{"compound": "Pd3In", "space_group": "Pm-3m, cubic", "system": "Sr at the In position (Sr_In), on 1 of 8 sublattice sites", "method": "DFT (PBEsol)", "ΔE_sub [eV]": 0.61}
{"compound": "InSbTe2S", "space_group": "Cm, monoclinic", "method": "rVV10", "formation energy per atom [eV atom⁻¹]": -0.25}
{"compound": "YTaO4", "space_group": "I41md", "method": "vdW-DF-cx", "electron effective mass [m₀]": 0.97}
{"compound": "LiNbCl6", "space_group": "R-3", "system": "Ta substituting for Nb, 1 in 4", "method": "HSE06@PBE", "calculated max. energy gap near E_F [eV]": 3.698, "calculated HOMO-LUMO energy gap ΔE_HL [eV]": 3.698}
{"compound": "Mg4Pd5Au(110) slab", "space_group": "P4/mmm, tetragonal", "system": "film thickness 9.1 Å", "method": "SG4", "vacuum work function [eV]": 4.16}
{"compound": "Hf4NbC4", "space_group": "I4/m, tetragonal", "system": "Mo at the Nb position (Mo_Nb), on 1 of 4 sublattice sites", "method": "DFT (r2SCAN)", "density of states within about 0.4 eV of the Fermi energy [states/eV per atom]": 0.388}
{"compound": "YAu3(001) slab", "space_group": "Pmmn, orthorhombic", "system": "film thickness 15.3 Å", "method": "hybrid DFT (HSE06)", "density of states within about 0.2 eV of the Fermi energy [states/eV per atom]": 0.420}
{"compound": "Cr4TiSe8", "space_group": "P-3m1, trigonal", "system": "Te at the Se position (Te_Se) (4-fold site), on 1 of 16 sublattice sites", "method": "DFT (PBEsol)", "density of states within about 0.4 eV of the Fermi energy [states/eV per atom]": 0.475, "spin polarization near E_F [%]": 42.11, "cell spin magnetic moment [μ_B]": 21.45, "largest local spin magnetic moment μ_spin [μ_B]": 2.709}